Simulation summary

When a substitutional Br impurity at the O site (Br_O) in ζ-diniobium pentoxide (Wyckoff site 4e with 2 Nb neighbors at an average distance of 1.93 Å, chemical potentials set to those of the pure elements) is calculated with HSE06 (remark: not checked against measurements), the formation energy with Fermi level in mid gap is 2.53 eV, the most stable charge with Fermi level in mid gap is 1 e, the formation energy with Fermi level at valence band top (charge +1) is 0.48 eV and the formation energy with Fermi level at valence band top (charge 0) is 4.35 eV.

We ran HSE06-D3(BJ)//r2SCAN+rVV10 on the reaction Si3H8(g) → Si3H7* + H* (dissociative adsorption; Si3H7 goes to the Ge rest atom and H to the Ge adatom) at an adatom and the nearest rest atom (bare Ge and bare Ge) on adatom-reconstructed clean Ge(111)-2×2 (1.66 nm² surface cell) (remark: r2SCAN+rVV10 missed its lab check on barriers) and found that its activation barrier (from the adsorbed state) is 0.56 eV, its transition-state energy (relative to the separated reactants) is -0.15 eV, its reverse barrier is 1.43 eV and its overall barrier (largest rise from any state to a later one) is 0.56 eV.

We ran r2SCAN+rVV10 on wurtzite Al0.67Sc0.33N alloyed with Si at 4.17% of the metal sites and C at 4.17% of the non-metal sites (fully relaxed, one Al30Sc16Si2C2N46 SQS, lowest unconstrained polarization switching pathway found for 48 f.u.) (remark: not checked against measurements) and found that its switching barrier is 66.9 meV per formula unit.

When the reaction Si-N + HBr → Si-Br + H-N of one molecule with one Si-N bond in Si4O5N2 in the amorphous state (one typical 1.73 Å Si–N bond, bonded neighbours: 3 O and 1 N for the target Si, 3 Si for the outgoing N, whose back-bonds lie at 111° and 117° to the bond) is calculated with PBE0-D3(BJ) on r2SCAN+rVV10 geometries (remark: a learned potential made the glass; the highest of 2 saddles; the attacked bond doesn't fully break), the theoretical gap of the cell at Γ (at the transition state) is 5.49 eV.

When N2O* dissociation to N2* and O* on the Rh(111) surface with 1.9 preadsorbed EtCp ligands per nm² (surface cell area 1.57 nm²) is calculated with harmonic transition-state theory on RPBE//rev-vdW-DF2 (remark: no saddle was found on the path), the log10 of the backward rate constant in s⁻¹ (300 °C, per site at unit coverages) is -9.7 and the log10 of the reaction probability per collision from the gas (300 °C, if the layer doesn't block it) is -5.5.

We ran HSE06 (relaxed in HSE06) on interstitial O in a-InGaZnO4 cooled at a rate of 3 K ps⁻¹ (at a site where it rests at charge 0 as a peroxide ion, with O bonded to Ga at 2.01 Å, In at 2.19 Å, In at 2.30 Å, and O bonded to Zn at 1.96 Å, In at 2.42 Å) (remark: a learned potential made the glass; not checked against measurements, and a related check on crystals missed; one site in one model) and found that its effective correlation energy U is -0.41 eV.

We ran PBEsol ΔSCF on r2SCAN+rVV10 geometries on a C atom (bonded to 3 H and C; C-C 1.52 Å) of intact adsorbed acetylacetone (enol) on clean (010) surface of β-Ga2O3 (surface coverage 0.73 nm⁻²) (remark: not checked against measurements; the surface is metastable, as it has a lower form; at best metastable, as a reacted form is lower; a bond of the surface opens) and found that its core-level C 1s binding-energy shift (relative to C bonded to 3 H and C in gaseous Hacac, 1.49 Å from its heavy neighbour) is -1.24 eV.

When Cl single adatom on wurtzite-structure ZnO (10-10), no adsorbates is calculated with r2SCAN+rVV10 (remark: may depend on the cell and k-mesh), the distance to the nearest Zn atom (at the easiest hop's saddle) is 2.17 Å, the height above the clean surface's outermost atom (at the easiest hop's saddle) is 2.09 Å, the Bader charge (at the easiest hop's saddle) is -0.60 e and the magnitude of its Hirshfeld spin moment (at the easiest hop's saddle) is 0.09 μB.

When the ligand redistribution MoH2(O)Cl2(g) + SiH4(g) → MoH3(O)Cl(g) + SiH3Cl(g) is calculated with r2SCAN-D4 on a saddle from the learned potential OrbMol-v2 (remark: not checked against measurements; DFT didn't confirm this saddle), the transition-state electronic energy relative to the separated reactants (singlet path) is 69.8 kJ/mol.

We ran r2SCAN on interstitial H diffusion in titanium carbosilicide in P63/mmc (at the highest-energy saddle point for 3D diffusion, H coordinated by 1 C) and found that its vibrational energy ħω of H in the fixed host (lower of two modes across the path) is 255 meV and its vibrational energy ħω of H in the fixed host (higher of two modes across the path) is 308 meV.

When a silicon vacancy close to the interface between an Al2O3 overlayer and 4H-SiC(0001) (0.8 Å into the 4H-SiC from interface 1, the Si face, (0001), of 4H-SiC against Al2O3, at a site bonded to 3 C + 1 O, Fermi level at the VBM of 4H-SiC, against Si) is calculated with r2SCAN (remark: one site in one model; the defect moves or rebonds away from this site; not converged with the cell's size; not checked against measurements), the formation energy (charge -3) is 10.77 eV and the formation energy (charge -4) is 11.94 eV.

When Al on Y's site in cubic Y2O3 in Ia-3 (charge +1, spin 1/2, on the Y site with 6 O at a mean 2.28 Å, about C1 symmetry, nucleus: O with 4 Y at 2.23 to 2.36 Å, 2.76 Å from the atom with the most spin) is calculated with r2SCAN on HSE06 geometries (remark: in a test radical the isotropic part was over 25% off the all-electron value), the isotropic ¹⁷O hyperfine coupling a is -17.3 MHz and the axial ¹⁷O hyperfine coupling b (A∥ = a + 2b) is -14.7 MHz.